Computed values

* TaNbCN (P21/m): PBEsol cell volume per atom 10.8 Å^3/atom
* rhombohedral SnNS₃ (R3̄), -2.4% uniaxial strain along [11-20]: r²SCAN+rVV10 electronic density of states near the Fermi level (within about 0.2 eV) 0.219 states/eV per atom, E_strain 0.709 meV per atom, uniaxial normal stress (compression negative) -0.506 GPa
* tetragonal MgB₂SiN₄ (I4̄2m): mBJ effective mass of electrons 0.47 m₀
* trigonal Nb₂ZrS₄Te₂ (P3̄m1): rev-vdW-DF2 formation energy -1.09 eV atom⁻¹
* delta-WC, -2.4% uniaxial strain along [1-100]: HSE06 electronic density of states near the Fermi level (within about 0.2 eV) 0.082 states/eV per atom, E_strain 13.93 meV per atom, uniaxial normal stress (compression negative) -18.21 GPa
* rhombohedral Hf₅C₄Se (R3̄m): r²SCAN cell volume per atom 13.9 Å^3/atom
* Sc4PAsBi2 (P2/m), -2% biaxial strain in the (010) plane: HSE06 calculated band gap 0.00 eV
* Mg2C (Fm-3m): r²SCAN cell volume per atom 13.2 Å^3/atom
* MgSn4Te5 (I4/m): MACE-MPA-0 (machine-learned potential) incompressibility 35 GPa
* cubic Be₄FeGe (F4̄3m): LDA formation energy -0.14 eV atom⁻¹
* tetragonal KNaTl₂Cl₈ (I4̄): PBEsol+D3(BJ) calculated band gap 2.13 eV
* C18H10F2N2 (P21/c): HSE06+D3 calculated lowest direct bandgap 2.945 eV
* Pd7Al (Fm-3m): r²SCAN electronic density of states near the Fermi level (within about 0.2 eV) 1.269 states/eV per atom
* tetragonal LiCu₂AgZrSe₄ (P4̄2m), +3% shear strain between [001] and [100]: r²SCAN E_strain 0.969 meV per atom, shear stress 0.445 GPa
* NbCo3Al2 (P4/mmm): MACE-MPA-0 (machine-learned potential) formation energy -0.43 eV atom⁻¹
* orthorhombic YWO₄ (Cmmm): SevenNet-l3i5 (machine-learned potential) VRH shear modulus G 64.17 GPa, VRH Young's modulus 170.6 GPa, isotropic Poisson ratio (VRH) 0.329, speed of sound (longitudinal, polycrystalline) 6.072 km/s, transverse sound velocity v_t of the polycrystalline aggregate 3.066 km/s, Debye temperature Θ_D from the average sound velocity 428.2 K